crystal & space group & system & observed & functional & remark & result \\
\hline
Mn₂₁Au₂C₆ & R3m & two widely spaced dopants & - & MACE-MPA-0 (machine-learned potential) & - & binding energy Eb of the defect pair (negative for attraction) -0.943 eV \\
K2MgH4 & I4/mmm & - & - & HSE06 & - & calculated energy band gap 4.50 eV \\
RbVBr₃ & P6₃/mmc & - & ordered moment = 1.53 μB (for V, neutron diffraction) & PBEsol+U & - & highest spin moment of any atom 2.602 μ_B \\
CsBeBr3 & Cmc21 & - & - & PBEsol+SOC & - & calculated max. energy gap near EF 4.436 eV; calculated occupied-unoccupied gap 4.436 eV \\
CrWN₂ & Cm & Fe dopant on a Cr site, 1 out of 8 & - & PBEsol & - & lattice constant a 4.923 angstrom; length of lattice vector b 2.869 angstrom; c-axis lattice parameter 5.511 angstrom; mean dopant–neighbour distance over the 6 closest atoms 2.134 angstrom; change in cell volume per atom 0.124 % \\
Pt₃Ni & Pmmm & (110) facet, film thickness 4.4 Å & - & PBEsol & - & surface energy γ 1.92 J m-2 \\
Pd₇Ag₆ & R-3m & (10-11) facet, film thickness 8.8 Å & - & HSE12s & - & work function 4.48 eV \\
D022 VPt₃ & - & Sc dopant on a Pt site (site 2 of 2), 1 out of 27 & - & r2SCAN & - & lattice constant a 3.874 angstrom; c-axis lattice parameter 7.925 angstrom; mean dopant–neighbour distance over the 12 closest atoms 2.789 angstrom; change in cell volume per atom 0.922 % \\
HfTi₃C₂N₂ & P4mm & (110) facet, film thickness 8.7 Å & - & r2SCAN & - & surface energy γ 1.40 J m-2 \\
Mn5Co3 & Cmmm & neutral Mn vacancy (site 2 of 3), 32-atom cell & - & PBEsol & doubtful & average displacement of first-nearest-neighbor atoms away from the defect site -0.029 angstrom; maximum host-atom displacement 0.065 angstrom \\
Na2AgAsS4 & I-4 & (100) surface, 3.5 Å film & - & HSE06 & - & valence band maximum below the vacuum level 6.67 eV \\
KNaHg2Br6 & R-3 & - & - & PBEsol & - & bulk modulus B 11 GPa \\
InAl₃P₃As & C2 & neutral antisite P on the As sublattice, pure-element reservoirs, 48-atom supercell & - & MACE-MPA-0 (machine-learned potential) & - & E_form -0.35 eV \\
RhGaSb & F-43m & (110) facet, film thickness 4.3 Å & - & PET-OMat-S (machine-learned potential) & - & surface energy γ 0.72 J m-2 \\
Ti₂Pt & I4/mmm & - & - & r2SCAN+SOC & - & ΔEf -0.76 eV per atom \\
RbK₂Bi & Fm-3m & neutral antisite Rb on the K sublattice, pure-element reservoirs, 32-atom supercell & - & r2SCAN & - & E_form 0.11 eV \\
AlB2-type HfB2 & P6/mmm & Br substituting for B, 1 in 16 & - & r2SCAN & doubtful: the cell, or its vacuum, may be too small for this result & mean dopant–neighbour distance over the 3 closest atoms 2.655 angstrom; change in cell volume per atom 9.704 % \\
Sc₄RuPd₃ & P4/mmm & (110) facet, film thickness 4.5 Å & - & HSE06 & - & calculated energy band gap 0.00 eV \\
alpha-CTa2 & P-3m1 & - & - & PBEsol & - & DOS within ~0.4 eV of EF 0.300 states/eV per atom \\
TaSn₃SSe₇ & Pm & neutral Se vacancy (site 3 of 7), pure-element reservoirs, 24-atom supercell & - & SevenNet-l3i5 (machine-learned potential) & doubtful: it includes the strain energy of another functional's geometry & E_form 0.90 eV \\
ScHfRuCo & P4mm & - & - & r2SCAN & - & lattice constant a 3.192 angstrom; c-axis lattice parameter 6.353 angstrom \\
Ga4TeS3 & Cm & sheet, 1 layer & - & TASK & doubtful & valence band maximum below the vacuum level 5.41 eV \\
Y₂CuGa & Fm-3m & - & - & PBEsol & - & elastic constant C44 43.21 GPa; polycrystalline Poisson's ratio ν (Hill average) 0.291; longitudinal sound velocity vl (polycrystalline) 4.514 km/s; transverse acoustic velocity vT in polycrystalline form 2.449 km/s; Debye characteristic temperature from elastic data 293.6 K \\
Pb₃SnSe₃Te & P4mm & (110) facet, film thickness 9.4 Å & - & HISS & doubtful: it includes the strain energy of another functional's geometry & surface energy γ 0.22 J m-2 \\